Computed values

Calculations on Mo2Ag2CuAl3 (P4mm, tetragonal) with BEEF-vdW yield a formation energy of 0.12 eV per atom.
With TM, we obtain for VRuMn2 (P4/mmm, tetragonal) (remark: not the ground state; doubtful) a formation energy of -0.02 eV per atom.
With SevenNet-l3i5 (machine-learned potential), we obtain for Mo4Mn5CrCo2 (C2/m, monoclinic) a formation energy of 0.00 eV per atom.
With BLYP, we obtain for VMoPd8 (P4/m, tetragonal) (remark: doubtful: it includes the strain energy of another functional's geometry) a formation energy of -0.09 eV per atom.
With DFT (PBEsol), we obtain for Ba9Ge4O (I4/m, tetragonal) a formation energy of -0.79 eV per atom.
With r2SCAN meta-GGA, we obtain for PdNi6Ge4 (P3m1, trigonal) a formation energy of -0.19 eV per atom.
Calculations on Ta2InSe2S2 (Cc, monoclinic) (ordered Cc structure with 57% unlike-atom pairs) with DFT (PBEsol) yield a formation energy of -0.90 eV per atom.
With PET-OMat-S (machine-learned potential), we obtain for ZrW2MoSi4 (C2/m, monoclinic) a formation energy of -0.02 eV per atom.
Calculations on Ba2AuO2F (R-3m, rhombohedral) with r²SCAN+rVV10 (remark: doubtful: it relaxed to a cell whose proportions differ from the given one's by over 8%) yield a formation energy of -2.54 eV per atom.
Calculations on In3TeS2 (P-3m1, trigonal) with r²SCAN+D3(BJ) yield a formation energy of -0.53 eV per atom.
With DFT (PBEsol), we obtain for Y2Ag2Ga3 (C2/m, monoclinic) a formation energy of -0.50 eV per atom.
With DFT (PBEsol), we obtain for Ba2Ag4Sn3P (P-4m2, tetragonal) a formation energy of -0.39 eV per atom.
With r2SCAN meta-GGA, we obtain for Hf3Mo2C2N3 (R3m) (remark: doubtful: it includes the strain energy of another functional's geometry) a formation energy of -1.09 eV per atom.
Calculations on Ag8Al2P (C2/m) with PET-OMat-S (machine-learned potential) yield a formation energy of 0.02 eV per atom.
With RPA@PBEsol, we obtain for TiFe5B2 (Immm, orthorhombic) (remark: doubtful: it includes the strain energy of another functional's geometry) a formation energy of -0.22 eV per atom.
With DFT-LDA, we obtain for MnRhPt6 (I4/mmm, tetragonal) (remark: doubtful: it includes the strain energy of another functional's geometry) a formation energy of -0.13 eV per atom.
Calculations on K3AsS4 (I-43m) with HSE06 hybrid DFT yield a formation energy of -0.96 eV per atom.
With rMS-RPBEl, we obtain for Sn3S5Se (R3, rhombohedral) (remark: doubtful: it includes the strain energy of another functional's geometry) a formation energy of -0.29 eV per atom.
Calculations on In3Al3P2As4 (P3m1, trigonal) with r2SCAN meta-GGA yield a formation energy of -0.49 eV per atom.
Calculations on TiFe4Zn (F-43m, cubic) with PET-OMat-S (machine-learned potential) yield a formation energy of -0.16 eV per atom.
Calculations on CaRuC (P4/nmm) with AM05 yield a formation energy of 0.08 eV per atom.
With DFT (PBEsol), we obtain for Cd5SSeTe3 (Cm, monoclinic) a formation energy of -0.44 eV per atom.
Calculations on LiH2OCl (Pmma) with RPA@r²SCAN (remark: doubtful: it includes the strain energy of another functional's geometry) yield a formation energy of -1.46 eV per atom. Measurements on LiH2OCl (phase not stated) find a formation enthalpy of -170.31 kcal/mol, or -1.4771 eV/atom (298 K).
With r2SCAN meta-GGA, we obtain for HgMgSeTe (Pmn2_1, orthorhombic) a formation energy of -0.76 eV per atom.
With r2SCAN meta-GGA, we obtain for Sc2SnTeSe4 (P1, triclinic) a formation energy of -1.07 eV per atom.
Calculations on Ge3Bi2Te6 (R-3m) with r²SCAN+rVV10 yield a formation energy of -0.13 eV per atom. Measurements on it find a formation enthalpy of -234 kJ/mol.
Calculations on ZrTa3Pt2Ge4 (P-1, triclinic) with r2SCAN meta-GGA yield a formation energy of -0.45 eV per atom.
With TPSS, we obtain for Sr2Rh2GeSi (P4mm, tetragonal) a formation energy of -0.73 eV per atom.
Calculations on Ba2SrCaTe4 (P2/m, monoclinic) with SCAN yield a formation energy of -1.95 eV per atom.
Calculations on TaNbIr10 (C2/m) with r2SCAN meta-GGA yield a formation energy of -0.43 eV per atom.
Calculations on Fe2Rh3Pt2Ni (Amm2, orthorhombic) with PET-OMat-S (machine-learned potential) yield a formation energy of -0.04 eV per atom.
With HSE06 hybrid DFT, we obtain for Cu2B2S3Se (C2, monoclinic) (ordered C2 structure with 42% unlike-atom pairs) a formation energy of -0.40 eV per atom.